Q: What does r2SCAN+rVV10 give for SrMg2Br6 (strontium magnesium bromide) (P-31m)?
A: The 4p orbital population per Br atom (occupied states) is 5.8 and the VBM-referenced center of mass of the occupied Br 4p partial DOS is -1.33 eV.

Task: estimate the r2SCAN result for BCFeLa (P4/nmm).
Answer: 5d orbital population per La atom (occupied states) 2.0, lanthanum 5d band centre (filled states only, Fermi level at zero) -3.07 eV, 4f orbital population per La atom (occupied states) 0.2, lanthanum 4f band centre (filled states only, Fermi level at zero) -2.20 eV, 3d orbital population per Fe atom (occupied states) 6.6 and iron 3d band centre (filled states only, Fermi level at zero) -2.83 eV

Q: What does r2SCAN+rVV10 give for C6H13O3PSe (Cc)?
A: The 2p orbital population per O atom (occupied states) is 4.6, the VBM-referenced center of mass of the occupied O 2p partial DOS is -3.75 eV, the 4p orbital population per Se atom (occupied states) is 4.2 and the VBM-referenced center of mass of the occupied Se 4p partial DOS is -1.65 eV.

Q: What does r2SCAN give for Ga2InIr2NiZr3 (Amm2)?
A: The 4p orbital population per Ga atom (occupied states) is 2.4 and the gallium 4p band centre (filled states only, Fermi level at zero) is -3.03 eV.

Q: What does r2SCAN give for the Nb-V-Au compound NbVAu (Cm)?
A: The 4d orbital population per Nb atom (occupied states) is 4.4, the niobium 4d band centre (filled states only, Fermi level at zero) is -2.07 eV, the 3d orbital population per V atom (occupied states) is 3.9, the vanadium 3d band centre (filled states only, Fermi level at zero) is -1.47 eV, the 5d orbital population per Au atom (occupied states) is 9.5 and the gold 5d band centre (filled states only, Fermi level at zero) is -5.49 eV.

Task: estimate the r2SCAN result for SrNiSi2 (strontium nickel silicide) (R-3m).
Answer: 3d orbital population per Ni atom (occupied states) 8.9, nickel 3d band centre (filled states only, Fermi level at zero) -2.46 eV, 3p orbital population per Si atom (occupied states) 3.2 and silicon 3p band centre (filled states only, Fermi level at zero) -3.43 eV

Task: estimate the r2SCAN result for ZrTiSb2 (P21).
Answer: 5p orbital population per Sb atom (occupied states) 3.5 and antimony 5p band centre (filled states only, Fermi level at zero) -3.39 eV

Task: estimate the r2SCAN result for the Mo-Ni-Pd compound MoNi2Pd5 (Pbam).
Answer: 4d orbital population per Mo atom (occupied states) 5.0, molybdenum 4d band centre (filled states only, Fermi level at zero) -3.31 eV, 3d orbital population per Ni atom (occupied states) 8.8, nickel 3d band centre (filled states only, Fermi level at zero) -1.52 eV, 4d orbital population per Pd atom (occupied states) 9.3 and palladium 4d band centre (filled states only, Fermi level at zero) -3.23 eV

Q: What does r2SCAN give for ZnAuF5 (P-1)?
A: The 3d orbital population per Zn atom (occupied states) is 9.9, the VBM-referenced center of mass of the occupied Zn 3d partial DOS is -3.30 eV, the 5d orbital population per Au atom (occupied states) is 8.6, the VBM-referenced center of mass of the occupied Au 5d partial DOS is -3.09 eV, the 2p orbital population per F atom (occupied states) is 5.6 and the VBM-referenced center of mass of the occupied F 2p partial DOS is -3.17 eV.

Task: estimate the r2SCAN result for K2ZnPt2O6 (potassium zinc platinum oxide) (C2/m).
Answer: 3p orbital population per K atom (occupied states) 5.9, VBM-referenced center of mass of the occupied K 3p partial DOS -12.87 eV, 3d orbital population per Zn atom (occupied states) 9.9, VBM-referenced center of mass of the occupied Zn 3d partial DOS -4.38 eV, 5d orbital population per Pt atom (occupied states) 7.7 and VBM-referenced center of mass of the occupied Pt 5d partial DOS -3.30 eV

Task: estimate the r2SCAN+rVV10 result for Y4As2PTe (P2/m).
Answer: 4d orbital population per Y atom (occupied states) 2.0, 4s orbital population per As atom (occupied states) 1.5, arsenic 4s band centre (filled states only, Fermi level at zero) -11.14 eV, 4p orbital population per As atom (occupied states) 4.0, arsenic 4p band centre (filled states only, Fermi level at zero) -3.03 eV and 3p orbital population per P atom (occupied states) 4.1

Q: What does r2SCAN give for Ca2RhPt3Sb4 (P-4m2)?
A: The 5p orbital population per Sb atom (occupied states) is 3.6 and the antimony 5p band centre (filled states only, Fermi level at zero) is -4.05 eV.

Task: estimate the r2SCAN result for the Ti-Zn-Ga compound Ti4ZnGa3 (Fmmm).
Answer: 3d orbital population per Ti atom (occupied states) 3.0, titanium 3d band centre (filled states only, Fermi level at zero) -1.41 eV, 3d orbital population per Zn atom (occupied states) 9.9, zinc 3d band centre (filled states only, Fermi level at zero) -7.40 eV, 4s orbital population per Ga atom (occupied states) 1.2 and gallium 4s band centre (filled states only, Fermi level at zero) -6.93 eV

Q: What does r2SCAN give for Ta4VRu3 (Pmmm)?
A: The 5d orbital population per Ta atom (occupied states) is 3.8, the tantalum 5d band centre (filled states only, Fermi level at zero) is -3.27 eV, the 3d orbital population per V atom (occupied states) is 4.1, the vanadium 3d band centre (filled states only, Fermi level at zero) is -1.56 eV, the 4d orbital population per Ru atom (occupied states) is 7.3 and the ruthenium 4d band centre (filled states only, Fermi level at zero) is -3.75 eV.

Q: What does r2SCAN give for Ca2MgGa7 (P-4m2)?
A: The 4s orbital population per Ga atom (occupied states) is 1.1, the gallium 4s band centre (filled states only, Fermi level at zero) is -6.88 eV, the 4p orbital population per Ga atom (occupied states) is 2.5 and the gallium 4p band centre (filled states only, Fermi level at zero) is -3.39 eV.

Task: estimate the r2SCAN result for the Hf-Cu-Al compound Hf2CuAl (P4/mmm).
Answer: 5d orbital population per Hf atom (occupied states) 3.2, hafnium 5d band centre (filled states only, Fermi level at zero) -2.15 eV, 3d orbital population per Cu atom (occupied states) 9.6, copper 3d band centre (filled states only, Fermi level at zero) -3.55 eV, 3p orbital population per Al atom (occupied states) 2.3 and aluminum 3p band centre (filled states only, Fermi level at zero) -3.09 eV

Q: What does r2SCAN+rVV10 give for Fr2AgCmBr6 (Fm-3m)?
A: The 4d orbital population per Ag atom (occupied states) is 9.9, the VBM-referenced center of mass of the occupied Ag 4d partial DOS is -2.12 eV, the Cm 6d orbital occupancy per atom is 1.8, the Cm 5f orbital occupancy per atom is 7.2, the centre of the filled Cm 5f band with respect to the valence band maximum is -2.33 eV and the 4p orbital population per Br atom (occupied states) is 5.5.

Q: What does r2SCAN give for the Sc-Ti compound ScTi3 (P63/mmc)?
A: The 3d orbital population per Sc atom (occupied states) is 2.0, the scandium 3d band centre (filled states only, Fermi level at zero) is -1.21 eV, the 3d orbital population per Ti atom (occupied states) is 2.9 and the titanium 3d band centre (filled states only, Fermi level at zero) is -1.09 eV.

Q: What does r2SCAN give for Pd8AuTe2 (palladium gold telluride) (C2/m)?
A: The 4d orbital population per Pd atom (occupied states) is 9.3, the palladium 4d band centre (filled states only, Fermi level at zero) is -2.58 eV, the 5d orbital population per Au atom (occupied states) is 9.7, the gold 5d band centre (filled states only, Fermi level at zero) is -3.91 eV, the 5s orbital population per Te atom (occupied states) is 1.7 and the tellurium 5s band centre (filled states only, Fermi level at zero) is -12.44 eV.

Q: What does r2SCAN+rVV10 give for Sr4Sb3 (strontium antimonide) (I-43d)?
A: The 5s orbital population per Sb atom (occupied states) is 1.8, the antimony 5s band centre (filled states only, Fermi level at zero) is -7.94 eV, the 5p orbital population per Sb atom (occupied states) is 4.8 and the antimony 5p band centre (filled states only, Fermi level at zero) is -1.00 eV.

Q: What does r2SCAN+rVV10 give for Cl4FH3Rb8 (R-3m)?
A: The 2p orbital population per F atom (occupied states) is 5.8 and the VBM-referenced center of mass of the occupied F 2p partial DOS is -2.79 eV.

Q: What does r2SCAN give for Sr2MgPd3Ge4 (strontium magnesium palladium germanide) (P-4m2)?
A: The 4d orbital population per Pd atom (occupied states) is 9.3, the palladium 4d band centre (filled states only, Fermi level at zero) is -3.40 eV, the 4s orbital population per Ge atom (occupied states) is 1.6, the germanium 4s band centre (filled states only, Fermi level at zero) is -8.44 eV, the 4p orbital population per Ge atom (occupied states) is 3.2 and the germanium 4p band centre (filled states only, Fermi level at zero) is -2.59 eV.

Q: What does r2SCAN+rVV10 give for Tl3YSn2Se6 (thallium yttrium tin selenide) (C2/m)?
A: The 6s orbital population per Tl atom (occupied states) is 1.9, the thallium 6s band centre (filled states only, Fermi level at zero) is -5.01 eV, the 6p orbital population per Tl atom (occupied states) is 1.0, the 4d orbital population per Y atom (occupied states) is 1.7, the 5s orbital population per Sn atom (occupied states) is 1.6 and the tin 5s band centre (filled states only, Fermi level at zero) is -6.45 eV.

Task: estimate the r2SCAN result for the Ti-Mn-Ga compound Ti4Mn3Ga (P4/mmm).
Answer: 3d orbital population per Ti atom (occupied states) 2.9, titanium 3d band centre (filled states only, Fermi level at zero) -1.81 eV, 3d orbital population per Mn atom (occupied states) 5.9, manganese 3d band centre (filled states only, Fermi level at zero) -1.76 eV, 4s orbital population per Ga atom (occupied states) 1.2 and gallium 4s band centre (filled states only, Fermi level at zero) -7.02 eV

Task: estimate the r2SCAN result for ZrTi5N6 (C2/m).
Answer: 4d orbital population per Zr atom (occupied states) 2.4, zirconium 4d band centre (filled states only, Fermi level at zero) -4.80 eV, 3d orbital population per Ti atom (occupied states) 2.5, titanium 3d band centre (filled states only, Fermi level at zero) -3.93 eV, 2p orbital population per N atom (occupied states) 4.2 and nitrogen 2p band centre (filled states only, Fermi level at zero) -5.46 eV

Q: What does r2SCAN give for Sr2RhZrO6 (strontium rhodium zirconium oxide) (P-1)?
A: The 4d orbital population per Rh atom (occupied states) is 6.9, the rhodium 4d band centre (filled states only, Fermi level at zero) is -3.47 eV, the 4d orbital population per Zr atom (occupied states) is 1.9, the zirconium 4d band centre (filled states only, Fermi level at zero) is -4.17 eV, the 2p orbital population per O atom (occupied states) is 5.0 and the oxygen 2p band centre (filled states only, Fermi level at zero) is -3.30 eV.

Task: estimate the r2SCAN result for Fe3PdAs8 (P2/m).
Answer: 4p orbital population per As atom (occupied states) 3.4 and arsenic 4p band centre (filled states only, Fermi level at zero) -3.68 eV

Task: estimate the r2SCAN result for GeInS5Sr2 (Cmc21).
Answer: 5s orbital population per In atom (occupied states) 1.0, indium 5s band centre (filled states only, Fermi level at zero) -7.34 eV, 5p orbital population per In atom (occupied states) 1.5, 4s orbital population per Ge atom (occupied states) 1.4, germanium 4s band centre (filled states only, Fermi level at zero) -9.61 eV and 4p orbital population per Ge atom (occupied states) 2.2

Task: estimate the r2SCAN result for beta-LiPb (Pm-3m).
Answer: 6s orbital population per Pb atom (occupied states) 1.7, lead 6s band centre (filled states only, Fermi level at zero) -8.46 eV, 6p orbital population per Pb atom (occupied states) 2.9 and lead 6p band centre (filled states only, Fermi level at zero) -2.13 eV

Q: What does r2SCAN give for the Ti-Cu-Au compound Ti4CuAu (P4/mmm)?
A: The 3d orbital population per Ti atom (occupied states) is 2.9, the titanium 3d band centre (filled states only, Fermi level at zero) is -1.43 eV, the 3d orbital population per Cu atom (occupied states) is 9.7, the copper 3d band centre (filled states only, Fermi level at zero) is -3.52 eV, the 5d orbital population per Au atom (occupied states) is 9.6 and the gold 5d band centre (filled states only, Fermi level at zero) is -5.36 eV.

Q: What does r2SCAN give for alpha-PbO2-type zinc(II) fluoride?
A: The 3d orbital population per Zn atom (occupied states) is 10, the VBM-referenced center of mass of the occupied Zn 3d partial DOS is -2.81 eV, the 2p orbital population per F atom (occupied states) is 5.8 and the VBM-referenced center of mass of the occupied F 2p partial DOS is -2.74 eV.

Q: What does r2SCAN give for the Mn-Co-Ga compound Mn3Co4Ga (I4/mmm)?
A: The 3d orbital population per Mn atom (occupied states) is 5.8, the manganese 3d band centre (filled states only, Fermi level at zero) is -2.18 eV, the 3d orbital population per Co atom (occupied states) is 7.9, the cobalt 3d band centre (filled states only, Fermi level at zero) is -1.78 eV, the 4s orbital population per Ga atom (occupied states) is 1.3 and the gallium 4s band centre (filled states only, Fermi level at zero) is -7.41 eV.